Computed values

r2SCAN+rVV10 predicts that CsLi2Bi [P-3m1, trigonal] has a bulk modulus of 12 GPa. DFT (r2SCAN) gives Zn2SiS4 [C222_1, orthorhombic] a theoretical band gap of 3.1 eV. DFT (PBEsol) gives ScTc4Ge2 [Pnnm, orthorhombic] a density of 8.90 g/cm³, an energy above competing phases of 21 meV/atom and a states at Fermi level of 0.57 per eV per atom. r2SCAN+rVV10 predicts that SnGe6 [R-3, rhombohedral] has a density of 5.45 g/cm³, an energy above competing phases of 30 meV/atom and a cohesive energy of 3.95 eV/atom.